{"compound": "Fe4PtNi", "space_group": "Cmmm, #65", "system": "+1.6% biaxial strain in (001), no Poisson relaxation", "method": "GGA-PBEsol", "remark": "doubtful", "energy difference ΔE with respect to the unstrained lattice [meV/atom]": 7.245}
{"compound": "Ta7Ni", "space_group": "Im-3m", "system": "+2.25% biaxial strain in the (110) plane, other dimensions held", "method": "MACE-MPA-0 (machine-learned potential)", "energy difference ΔE with respect to the unstrained lattice [meV/atom]": 22.16, "direction-averaged in-plane stress σ_ip (positive for tension) [GPa]": 8.497}
{"compound": "Zr4MoN4", "space_group": "I4/m", "system": "+1.5% biaxial strain in the (001) plane, other dimensions held", "method": "PET-MAD-S 1.6 (machine-learned potential)", "energy difference ΔE with respect to the unstrained lattice [meV/atom]": 9.410, "direction-averaged in-plane stress σ_ip (positive for tension) [GPa]": 7.592}
{"compound": "weberite-type La3NbO7", "space_group": "Pnma, #62", "system": "(100) plane strained biaxially by -1.2%", "method": "PET-OMat-S (machine-learned potential)", "energy difference ΔE with respect to the unstrained lattice [meV/atom]": 2.712, "direction-averaged in-plane stress σ_ip (positive for tension) [GPa]": -2.345}
{"compound": "Pb5Ge2Sn3", "space_group": "Imm2", "system": "+2% biaxial strain in the (010) plane, other dimensions held", "method": "PET-MAD-S 1.6 (machine-learned potential)", "energy difference ΔE with respect to the unstrained lattice [meV/atom]": 7.805, "direction-averaged in-plane stress σ_ip (positive for tension) [GPa]": 1.668}
{"compound": "Ta5Cr2", "space_group": "R-3m, #166", "system": "(0001) plane strained biaxially by +0.75%", "method": "PET-OMAD-S (machine-learned potential)", "energy difference ΔE with respect to the unstrained lattice [meV/atom]": 1.307, "direction-averaged in-plane stress σ_ip (positive for tension) [GPa]": 1.799}
{"compound": "AuCu3", "space_group": "I4/mmm", "system": "+3% uniaxial strain along [001]", "method": "PET-OMat-S (machine-learned potential)", "energy difference ΔE with respect to the unstrained lattice [meV/atom]": 2.587, "uniaxial stress σ (positive in tension) [GPa]": 2.185}
{"compound": "In2Ga3P5", "space_group": "Cm", "system": "-2.4% uniaxial strain along [010]", "method": "GFN1-xTB (tight binding)", "energy difference ΔE with respect to the unstrained lattice [meV/atom]": 4.151, "uniaxial stress σ (positive in tension) [GPa]": -2.371}
{"compound": "copper germanium selenide (Cu2GeSe3)", "space_group": "Cmc21, #36", "system": "(010) plane strained biaxially by -1.5%", "method": "r²SCAN", "energy difference ΔE with respect to the unstrained lattice [meV/atom]": 4.001, "direction-averaged in-plane stress σ_ip (positive for tension) [GPa]": -1.906}
{"compound": "Be2Zn3S5", "space_group": "R3m, #160", "system": "+2.4% [0001] uniaxial strain, lateral dimensions fixed", "method": "PET-OMAD-S+D3(BJ) (machine-learned potential)", "energy difference ΔE with respect to the unstrained lattice [meV/atom]": 5.137, "uniaxial stress σ (positive in tension) [GPa]": 4.056}
{"compound": "GdHgGa", "space_group": "P63/mmc", "system": "+2% uniaxial strain along [1-100]", "method": "PET-OMat-S (machine-learned potential)", "energy difference ΔE with respect to the unstrained lattice [meV/atom]": 2.311, "uniaxial stress σ (positive in tension) [GPa]": 1.526}
{"compound": "aluminium orthophosphate (AlPO4)", "space_group": "P6422, #181", "system": "(0001) plane strained biaxially by +1%", "method": "r²SCAN", "energy difference ΔE with respect to the unstrained lattice [meV/atom]": 0.918, "direction-averaged in-plane stress σ_ip (positive for tension) [GPa]": 1.201}